First-principles data

Compound & Space group & Case & experiment & Method & Remark & Result \\
\hline
orthorhombic Sn₂Sr₅Ge & Fmmm, no. 69 & - & - & r2SCAN & - & enthalpy of formation -0.74 eV per atom \\
MnC6S & Amm2 & - & - & r2SCAN+rVV10 & - & net magnetic moment μ 0.00 μ_B/atom \\
monoclinic Sc₂Mn₂S₅ & C2/m, no. 12 & - & - & r2SCAN+rVV10 & - & atomic volume 20.8 A^3/atom \\
CoNiAl3 & P3m1 & - & - & r2SCAN & - & enthalpy of formation -0.50 eV per atom \\
orthorhombic GaV₅TiSb & Pmm2, no. 25 & - & - & r2SCAN & - & net magnetic moment μ 0.00 μ_B/atom \\
monoclinic Al₂SiO₅ & C2/m, no. 12 & - & Al2SiO5 (sillimanite, Pnma): shear modulus = 92.86 GPa (single crystal, isotropic average), Young's modulus = 236 GPa (single crystal, isotropic average) & r2SCAN & - & shear modulus G 121 GPa; Young's modulus 297 GPa \\
monoclinic RhScB & P2/m, no. 10 & - & - & r2SCAN & the magnetic order is undecided & net magnetic moment μ 0.00 μ_B/atom \\
(11-1)-oriented monoclinic Fe₂Bi₄O₉ surface & C2, no. 5 & - & - & r2SCAN+rVV10 & may be polar & γ_surf 0.57 J/m² \\
L10 iron platinum & - & - & - & r2SCAN & - & shear modulus G 89 GPa; Young's modulus 234 GPa \\
tetragonal Sc₄GeS₃ & I4/mmm, no. 139 & - & - & r2SCAN & - & calculated density 3.90 g/cm^3; decomposition energy ΔEd (compound minus competing phases) -6 meV atom⁻¹; D(EF) 0.37 per eV per atom \\
monoclinic Al₅In₄Be₄LiSi₆N₂₀ & Pc, no. 7 & gap: HSE06, wavelength: 589, thickness: 500 & - & an independent-particle absorption spectrum (r2SCAN, shifted to HSE06's gap) & - & calculated absorption onset relative to the band gap 0.32 eV; RI at 589 nm 2.14; birefringence at 589 nm 0.044 \\
trigonal MoFeNaO₅ & P3m1, no. 156 & - & - & r2SCAN+U & - & site magnetic moment (max.) 3.86 μ_B \\
monoclinic boron trioxide (B₂O₃) & Cc, no. 9 & (10-1) surface & B2O3 (phase not stated): mean surface energy = 0.096 J/m² (solid) & r2SCAN & - & γ_surf 0.61 J/m² \\
monoclinic PdGeSb₂S₆ & C2/m, no. 12 & - & - & r2SCAN+rVV10 & - & enthalpy of formation -0.31 eV per atom \\
monoclinic Ni₆Sr₅C₄ & C2/m, no. 12 & - & - & r2SCAN & - & calculated density 5.08 g/cm^3; cohesive energy 4.58 eV per atom; D(EF) 0.376 per eV per atom \\
monoclinic Ge₂S₄F & C2/c, no. 15 & - & - & r2SCAN+rVV10 & - & atomic volume 25.6 A^3/atom \\
monoclinic Sc₃O₅ & C2/c, no. 15 & - & - & r2SCAN & - & net magnetic moment μ 0.00 μ_B/atom \\
orthorhombic MnCoNaRbSe₃ & P2₁2₁2₁, no. 19 & - & - & r2SCAN & - & net magnetic moment μ 0.00 μ_B/atom \\
half-Heusler MnLiAs & - & - & - & HSE06 & - & calculated band gap 1.68 eV \\
CrTiN2 & R-3m & - & - & PBEsol & - & site magnetic moment (max.) 1.89 μ_B; Js 0.67 T; absolute DOS spin polarization at EF 55 %; energetic preference for ferromagnetism over the lowest-lying alternative ordering 45 meV per magnetic atom \\
rhombohedral Ag₄P₃ & R32, no. 155 & - & - & r2SCAN+rVV10 & - & atomic volume 17.5 A^3/atom \\
triclinic WFe₂Cu₂S₅ & P-1, no. 2 & - & - & r2SCAN+rVV10 & - & site magnetic moment (max.) 3.28 μ_B; Js 0.01 T; absolute DOS spin polarization at EF 47 % \\
(11-23)-oriented rhombohedral AlGa₂ZnMgAs₃S₂ surface & R3m, no. 160 & - & - & r2SCAN & may be polar & γ_surf 0.83 J/m² \\
monoclinic CoSbO₄ & P2/c, no. 13 & - & - & a test of r2SCAN+U's magnetic order (no splitting calculated) & not an altermagnet & average altermagnetic spin splitting (HSE06) 0.000 eV \\